cesium potassium cadmium bromide CsK₂CdBr₅ (No. 140) by r2SCAN+rVV10 shifted to the HSE06 gap => refractive index for 589 nm light polarised normal to the c axis 1.77, refractive index for 589 nm light polarised parallel to the c-axis 1.80
TlTi2F7 (Cmmm) by r2SCAN+U shifted to the HSE06 gap => refractive index along the a axis at 589 nm 1.71, refractive index for 589 nm light polarised parallel to the b-axis 1.68, refractive index for 589 nm light polarised parallel to the c-axis 1.68
Tl₃As₂F₉ (No. 164) by r2SCAN shifted to the HSE06 gap => refractive index for 589 nm light polarised normal to the c axis 1.81, refractive index for 589 nm light polarised parallel to the c-axis 1.78
barium uranium fluoride Ba₂UF₈ (No. 139) by r2SCAN+U shifted to the HSE06 gap => refractive index for 589 nm light polarised normal to the c axis 1.48, refractive index for 589 nm light polarised parallel to the c-axis 1.49
potassium mercury actinium fluoride K₂HgAcF₈ (No. 2) by r2SCAN shifted to the HSE06 gap => RI at 589 nm (vibration direction 43° from b) 1.51, principal index of refraction at λ = 589 nm with vibration direction 29° from c 1.77, refractive index for 589 nm light polarised at an angle of 41° to the a-axis 1.81
bismuth indium molybdenum oxide Bi₃InMo₂O₁₂ (No. 15) by r2SCAN shifted to the HSE06 gap => refractive index for 589 nm light polarised parallel to the b-axis 2.31, principal index of refraction at λ = 589 nm with vibration direction 13° from c 2.35, refractive index for 589 nm light polarised at an angle of 28° to the a-axis 2.38
NaLiTeSe₃ (No. 11) by r2SCAN+rVV10 shifted to the HSE06 gap => principal index of refraction at λ = 589 nm with vibration direction 34° from c 3.60, refractive index for 589 nm light polarised at an angle of 47° to the a-axis 3.95, refractive index for 589 nm light polarised parallel to the b-axis 4.41
wurtzite BP (No. 186) by r2SCAN shifted to the HSE06 gap => refractive index for 589 nm light polarised normal to the c axis 2.92, refractive index for 589 nm light polarised parallel to the c-axis 3.00; vs expt.: BP (F-43m): refractive index 3.34 (at 458 nm, 298 K, Brewster angle), refractive index 3 (at 632.8 nm, 298 K, Brewster angle)
Hg4AsI5 (Cmce) by r2SCAN+rVV10 shifted to the HSE06 gap => refractive index along the a axis at 589 nm 2.83, refractive index for 589 nm light polarised parallel to the b-axis 2.86, refractive index for 589 nm light polarised parallel to the c-axis 3.00
C₁₄H₁₄CuN₂O₆ (No. 2) by r2SCAN+rVV10 shifted to the HSE06 gap => refractive index for 589 nm light polarised at an angle of 37° to the a-axis 1.61, RI at 589 nm (vibration direction 30° from b) 1.64, principal index of refraction at λ = 589 nm with vibration direction 33° from c 1.71
lead tin sulfide Pb₅SnS₆ (No. 12) by r2SCAN+rVV10 shifted to the HSE06 gap => refractive index for 589 nm light polarised parallel to the b-axis 4.57, refractive index for 589 nm light polarised at an angle of 15° to the a-axis 4.60, principal index of refraction at λ = 589 nm with vibration direction 35° from c 4.63
LiH₂At (No. 63) by r2SCAN+rVV10 shifted to the HSE06 gap => refractive index along the a axis at 589 nm 1.90, refractive index for 589 nm light polarised parallel to the b-axis 1.86, refractive index for 589 nm light polarised parallel to the c-axis 1.92
rubidium thallium magnesium chloride RbTlMgCl₆ (No. 149) by r2SCAN+rVV10 shifted to the HSE06 gap => refractive index for 589 nm light polarised normal to the c axis 1.80, refractive index for 589 nm light polarised parallel to the c-axis 1.75
silver mercury oxide AgHg₅O₆ (No. 2) by r2SCAN+rVV10 shifted to the HSE06 gap => principal index of refraction at λ = 589 nm with vibration direction 46° from c 2.56, RI at 589 nm (vibration direction 40° from b) 2.68, RI at 589 nm (vibration direction 50° from b) 3.02
sodium cobalt zirconium fluoride NaCoZr₂F₁₁ (No. 12) by r2SCAN+U shifted to the HSE06 gap => refractive index for 589 nm light polarised parallel to the c-axis 1.48, refractive index for 589 nm light polarised parallel to the b-axis 1.50, refractive index along a* (λ = 589 nm) 1.52
barium lanthanum silver telluride BaLaAgTe₃ (No. 63) by r2SCAN+rVV10 shifted to the HSE06 gap => refractive index along the a axis at 589 nm 3.19, refractive index for 589 nm light polarised parallel to the b-axis 3.20, refractive index for 589 nm light polarised parallel to the c-axis 3.16